adlayer of Cp on Si-terminated MnP-type RhSi(011) (axes b < a < c), lateral cell area: 1.58 nm² by rev-vdW-DF2 (remark: not checked against measurements) → average formation energy per adsorbed species at 0.6 per square nanometre, relative to CH4 and H2 in the gas phase 5.00 eV, average formation energy per adsorbed species at 1.3 per square nanometre, relative to CH4 and H2 in the gas phase 5.11 eV, average formation energy per adsorbed species at 1.9 per square nanometre, relative to CH4 and H2 in the gas phase 5.15 eV, average formation energy per adsorbed species at 2.5 per square nanometre, relative to CH4 and H2 in the gas phase 5.14 eV, average formation energy per adsorbed species at 3.2 per square nanometre, relative to CH4 and H2 in the gas phase 5.22 eV, average formation energy per adsorbed species at 3.8 per square nanometre, relative to CH4 and H2 in the gas phase 5.31 eV
a-SiO2 with OH coverage of 4.1 nm⁻², surface O atom (bonded to Si, and to Si of the adsorbate; 0.4 Å below the adsorbate-free surface's top heavy atom) beside the adsorbed product of the step O-H* + SiMe3(NEt2) → O-SiMe2(NEt2)* + CH4, adsorbate coverage of 0.69 per nm² by r2SCAN on r2SCAN+rVV10 geometries (remark: one small patch, and a learned potential made the glass; the surface is metastable, as it has a lower form; the product may have lower forms) → net Bader charge of the oxygen atom in the ground state -1.63 e, final-state Bader charge of O, including the core-hole charge -0.91 e
monoclinic hafnium oxide, substitutional Ru impurity at the Hf site, spin magnetic moments of 1 and 0 μB in charge states -1 and -2, respectively by DD-r2SCAN → charge-state transition level (2-/1-) referenced to the VBM 4.61 eV, charge-state transition level (2-/1-) under the CBM 1.97 eV
bare buckled-dimer Si(100)-p(2×2) surface, band of the rock of CH3 bonded to C (mixed with the C-C stretch of CH3 bonded to C; rock of CH3 bonded to N; the 2nd highest in wavenumber of 4 such; 5 modes per cell) at the reacting site after the step Hf(NEtMe)4 → Hf(NEtMe)3* + NEtMe*, A_cell = 1.2 nm² by DFT (PBEsol) (remark: the product may have lower forms) → intensity-weighted mean harmonic frequency 1056 1/cm
gaseous SiCl2(OSiMe3)⁻, singlet, anion of: dichloro(trimethylsiloxo)silicon by ωB97X-D3(BJ) → vibrational zero-point energy 3.240 eV
Ni5Al3 [Cmmm], Ni-Al divacancy, a < b setting by RPBE (remark: the same calculation in r2SCAN missed its lab check on diffusion in compounds) → effective formation energy at 300 °C and exact stoichiometry 2.27 eV
hydrogenated amorphous silicon carbonitride (a-SiCN:H, 39 at.% H, Si36N22C28H54 cell), one Ar atom, site of lowest insertion energy in one supercell, nearest atom of the unperturbed glass 2.86 Å from its center, tightest contact Ar–H 2.88 Å by r2SCAN+rVV10 (remark: not checked against measurements; the glass is a bond-switching model) → gas insertion energy E_ins (w.r.t. the free gas, negative for binding) -0.24 eV, zero-point energy (ZPE) contribution to the energy of solution 0.01 eV
a-Si2N2O slab carrying 1.7 NH2, 3.4 OH and 3.4 NH per nm² of surface, etch step (*O)SiF3 + HF(g) → *OH + SiF4(g) (HF breaking the last Si-O back bond; once the site has reacted with 2 HF; the site also has a dative bond to *NH2), at the Si that starts bonded to F at 1.64, F at 1.64, F at 1.67, N at 1.75 and O at 1.77 Å, whose 1.77 Å bond breaks, 1.18 nm² cell by RPBE//r2SCAN+rVV10 (remark: not checked against measurements; its edge-sharing tetrahedra may be unusually reactive; one patch of a glass that a learned potential made; one site of one small amorphous model; other bonds change too; the reference surface relaxed to a lower form; the surface is metastable, as it has a lower form) → overall reaction energy (isolated reactants to isolated products) -1.26 eV, energy of the adsorbed products relative to the separated reactants -0.94 eV, energy required to desorb the volatile reaction product -0.33 eV
YAl3N4 [Cm], substitutional H impurity at the N site, chemically ordered alloy, host site 2a with 2 Al/2 Y coordination, d_avg = 1.99 Å by hybrid DFT (HSE06) → highest stable defect charge state 2 e, lowest stable defect charge state 0.00 e
SiCl4 on Si-H- and NH-terminated β-Si3N4(0001) (6.0 and 6.0 per nm², respectively), molecular adsorption, coverage 0.67 nm⁻² by r2SCAN+rVV10 (remark: not checked against measurements) → binding energy to the surface (negative if bound) -0.38 eV
Si• with Ge, O and Si back bonds near the interface of HfO2/SiO2 on Si0.75Ge0.25(001) coherently strained to Si, 0.6 Å into the Si0.75Ge0.25 from interface 1, the upper (001) face of Si0.75Ge0.25 against SiO2, total charge 0, reaction: among the atoms of Si-Cl + H2O, a step that breaks Si-Cl and O-H and forms Si-O, Hf-Cl and O-H by hybrid DFT (HSE06) (remark: one path at one site in one model; not checked against measurements) → initial-state energy relative to the isolated neutral passivated site and gas-phase H2O 0.35 eV, final-state energy E_FS measured from the neutral passivated site and gas-phase H2O at infinite separation -1.74 eV
gaseous BCl2(O2CH), name: dichloro(formato)borane by r2SCAN-D4//ωB97X-D3(BJ) (remark: not checked against measurements) → VIE 10.80 eV, ionization energy (adiabatic) 10.20 eV, electron affinity (adiabatic) 0.91 eV, anion VDE 2.63 eV
hydroxylated m-ZrO2(-111) (4.5 μ-OH per nm²), band of the bend of OH bonded to Hf and Zr (the 2nd highest in wavenumber of 3 such; one mode per cell) at the reacting site after the step O-H* + HfCl4 → O-HfCl3* + HCl, A_cell = 1.3 nm² by r2SCAN+rVV10 (remark: such values missed their lab check in r2SCAN+rVV10; the product may have lower forms; less sure, as it couples to atoms that were held) → vibrational frequency in the harmonic approximation 597 1/cm
Ge dangling bond (backed by two Si and one Ge) with added H near the interface of SiO2 on relaxed Si0.5Ge0.5(001), at a depth of 1.4 Å in the Si0.5Ge0.5 from interface 1 by DFT (r2SCAN) (remark: one site in one model; shallow levels aren't counted; a lower structure may be missing) → equilibrium defect charge state across the full band gap of Si0.5Ge0.5 0.00 e
low-density a-InGaZnO4 model with ρ = 4.75 g·cm⁻³, O atom (of a hydroxyl; neighbours Zn at 2.00 Å (which has 4 O), In at 2.33 Å (5 O), In at 2.48 Å (4 O); H at 0.971 Å; 0.97 Å from the defect) at interstitial H (charge -1; as a hydroxyl; nearest metals Zn at 2.5 Å, In at 2.8 Å, Ga at 2.9 Å, In at 2.9 Å and Ga at 3.5 Å) by LAK ΔSCF on r2SCAN geometries (remark: a learned potential made the glass; it may ionize in a larger cell; metals trap two of the electrons, and in HSE06 such forms are almost never as stable as charge +1; includes a lasting rearrangement of the glass; without the cell's charged background, about 0.2 eV higher per unit of positive charge) → O 1s chemical shift in binding energy, referenced to the average of all O sites in the defect-free film 0.93 eV
4H-silicon carbide, substitutional In impurity at the C site, 4H polytype, hexagonal carbon site, q = +1, 2 unpaired spins by DFT (r2SCAN) → nearest-neighbor In–Si distance 2.28 Å, k_stretch(In–Si) for the nearest Si 16.9 eV/Å², indium–silicon separation for the 2nd through 4th closest neighboring silicon atoms 2.33 Å, k_stretch(In–Si) for the 2nd–4th closest Si atoms to In 12.2 eV/Å²
bare Ru(0001) versus methylated amorphous SiO2 (a model of SiOCH), with 2.8 Si-CH3 and 1.4 OH per nm², initial uptake of (2,4-dimethylpentadienyl)(ethylcyclopentadienyl)ruthenium after the inhibitor butanal (100 Pa; a full layer wherever it stays), precursor at 10 Pa by transition-state theory on r2SCAN+rVV10 (no better than guessing on published processes) (remark: this method missed its lab check on sticking probabilities; first steps on ideal surfaces, not a film's selectivity; one patch of a glass that a learned potential made; the slab may have a lower form; this approach missed its lab check on selectivity; uptake on Ru(0001) may be too high; uptake on SiOCH may be too low) → log10 uptake rate on Ru(0001) minus log10 uptake rate on SiOCH at 250 °C 1.2, log10 uptake rate on Ru(0001) minus log10 uptake rate on SiOCH at 350 °C 0.5
gaseous WCl3Br2, name: dibromotrichlorotungsten by ωB97M-V//ωB97X-D3(BJ) → positive-ion energy change on relaxing from the neutral's geometry -0.14 eV, ΔE_relax (anion, neutral geometry → anion geometry) -0.41 eV
aqueous Sc(OH)2(H2O)-NHSc(OH)2(H2O) + HF2⁻ reaction (Sc–N cleavage, ScN cluster model), plus 3 explicit H2O, etchant conc. 1 M, route beginning with attachment of the incoming group to the metal by PBE0-D3(BJ)/SMD//B3LYP-D4 (remark: this method missed its lab check; includes the metal's uptake of water; the metal may hold too few waters; forms with a further bridge, which can be much lower, were left out) → ΔG_RC relative to isolated reactants (T = 25 °C) -58.7 kJ/mol, ΔG‡(TS1) vs. separated reactants (Sc–F formation, 25 °C) -34.0 kJ/mol, Gibbs free energy at 25 °C of intermediate Int1 (after the metal binds a new ligand other than water, before bond cleavage) referenced to the infinitely separated reactants -88.6 kJ/mol, ΔG of TS2 vs. separated reactants (Sc–F formation, 25 °C) -50.6 kJ/mol, ΔG of the second intermediate vs. separated reactants (bond intact, new ligand other than H2O on the metal, 25 °C) -107.6 kJ/mol, Gibbs energy of the third activated complex (breaking of the Sc-N bond and transfer of H) minus that of the separated reactants at 25 °C -63.4 kJ/mol
the gas-phase dissociative electron attachment e⁻ + GaH3(py) → GaH2(py)⁻ + H, py: pyridine by r2SCAN-D4//ωB97X-D3(BJ) (remark: not checked against measurements; a ground state's spin is unsure) → thermodynamic threshold energy at 0 K 2.52 eV
H interstitial near the interface of pseudomorphic Al0.25Ga0.75N with GaN(0001), 2.5 Å into the Al0.25Ga0.75N from interface 1, the Ga face, (0001), of GaN against Al0.25Ga0.75N, bonded to 1 Ga + 1 N at charge +1, bonded to 1 Al + 2 Ga at charge -1 by hybrid DFT (HSE06) (remark: one site in one model; its depth differs with its charge; this method missed its lab check) → +1/-1 CTL relative to the GaN VBM 2.79 eV, thermodynamic transition level (+1/-1), energy below the conduction band edge of GaN 0.42 eV, +1/-1 CTL relative to the Al0.25Ga0.75N VBM 2.99 eV, thermodynamic transition level (+1/-1), energy below the conduction band edge of Al0.25Ga0.75N 0.73 eV
W5Si3 [I4/mcm], off-center Cl on Si's site, the 4a Si site by RPBE (remark: not checked against measurements) → relative formation energy of Cl (most stable site = 0) under extreme W-rich conditions, at which a native defect forms at no energy cost 0.40 eV, relative formation energy of Cl (most stable site = 0) under extreme Si-rich conditions, at which a native defect forms at no energy cost 1.76 eV, ΔE_f relative to the most stable Cl site (midpoint chemical potentials) 1.06 eV
cyclo[C(C)CCHC(CC)CHCH] adsorbed on Ru(0001) precovered with 9.8 O per nm², lateral cell area: 1.02 nm² by rev-vdW-DF2 (remark: the layer rearranges into a higher form than its reference, and a lower one may exist) → smallest bond length between C of the adsorbate and Ru of the surface 1.98 Å, longest C-C bond length in the adsorbate 1.51 Å
the gas-phase dissociation SnCl2(OEt) → SnCl2 + OEt by PBE0-D3(BJ)//ωB97X-D3(BJ) (remark: not checked against measurements; a structure keeps a stray imaginary mode) → bond dissociation energy (BDE) at 0 K 1.24 eV